intermetallic AuPd (#59) (on the lattice of AuCu) was studied in HSE12s (remark: doubtful: it relaxed to a cell whose proportions differ from the given one's by over 8%), where its calculated band gap equals 0.00 eV.
Within HISS+SOC, the zinc tantalum boride ZnTa₃B₈ (#191) is found to have a calculated band gap of 0.00 eV.
Sr₂LuPO₆ (#225) (started as C2/m) was studied in DD-RSH-CAM, where its calculated band gap equals 8.33 eV.
intermetallic Ti₃MoAl₄ (#12) was studied in PBEsol, where its calculated band gap equals 0.00 eV.
Within r2SCAN+SOC, InAl3SbAs3 (P3m1) (-1.5% biaxial strain in the (10-10) plane) is found to have a calculated band gap of 0.76 eV.
Ba2Sr2P2O (I4/mmm) was studied in r2SCAN, where its calculated band gap equals 0.93 eV.
the tin lead oxide Sn₃PbO₈ (#6) was studied in HSE06, where its calculated band gap equals 1.90 eV.
NaMg₂InSe₂S₂ (#42) was studied in HSE06, where its calculated band gap equals 3.15 eV.
Mg₃Zn₄S₅Se₂ (#160) (+1.2% shear strain between [0001] and [11-20]) was studied in optB86b-vdW, where its calculated band gap equals 1.79 eV.
Al₃N₂P (#156) (+1.5% shear strain between [0001] and [11-20]) was studied in HSE06, where its calculated band gap equals 0.00 eV.
ordered Si₀.₅Ge₀.₅ (#186) (+1% biaxial strain in the (10-10) plane) was studied in PBE0-1/3, where its calculated band gap equals 1.96 eV. Experimentally, Si0.5Ge0.5 (alloy, amorphous) has an optical gap of 1.43 eV (film, hydrogenated a-Si,Ge:H, about 50 at.% Ge, magnetron sputtered, Tauc plot).
Within HSE06, the zirconium manganese oxide ZrMn₂O₆ (#162) (at 5 GPa) (remark: not the ground state) is found to have a calculated band gap of 3.64 eV.
BaAgSeF (#129) (+3% uniaxial strain along [100]) was studied in HSE06, where its calculated band gap equals 2.14 eV.
intermetallic TiNbRuAl₅ (#123) was studied in vdW-DF-C09, where its calculated band gap equals 0.00 eV.
Bi₂O₂Te (#139) was studied in BEEF-vdW, where its calculated band gap equals 0.00 eV.
Within LDA, NbSi3C3Sn (Pm) is found to have a calculated band gap of 0.00 eV.